Within SCAN, the Ru-Pt-Al compound Ru2PtAl3 (#123) (pressure: 5 GPa) is found to have a computed band gap of 0.00 eV. SrCaLa2CoTe2O12 (#146) was studied in r2SCAN50, where its computed band gap equals 8.01 eV. Ga7AlTe3Se5 (P3m1) (at 2 GPa) was studied in LDA, where its computed band gap equals 0.39 eV. Within HSE06, BaBiSe2F (#129) (uniaxial strain ∥ [110]: +1.5%, transverse dimensions constant) is found to have a computed band gap of 1.11 eV. Within HSE06, barium platinum silicide (BaPtSi3) (#107) ((001)-plane biaxial strain: -4.5%) is found to have a computed band gap of 0.00 eV. Experiment gives unstrained BaPtSi3 (BaNiSn3 type, I4mm) a band gap of 0 eV (a metal, no gap). barium lead tin oxide (Ba2PbSn2O7) (#139) (pressure: 10 GPa) was studied in PBEsol, where its computed band gap equals 2.81 eV. Within PBEsol, cesium bromodichloride (#194) ((0001)-plane biaxial strain: +3%) is found to have a computed band gap of 2.63 eV. Within HSE06, the Ca-Pt compound Ca2Pt (#166) (in the Ba2Pt lattice) is found to have a computed band gap of 0.00 eV.